formula	space group	system	functional	result
BaCa2Sn	Cmcm	+1.6% biaxial strain in the (001) plane	HISS	volume per atom 41 Å³ per atom
BiGdSO2	No. 8	-	PBEsol	highest spin moment of any atom 6.770 μB